First-principles data

orthorhombic CrIr5 [Cmmm] by DFT-PBEsol => Debye temperature (elastic) 469.2 K